Computed values

Cs2MnF5 [Cmc21] by PBE+U -> E_form -3.0 eV per atom